Simulation summary

1. Mg<sub>4</sub>STe<sub>3</sub> in #160: rMS-RPBEl electron effective mass m* 0.26 m_e
2. BiGaAs<sub>2</sub> in #160: rev-vdW-DF2 cell volume per atom 25.9 A^3/atom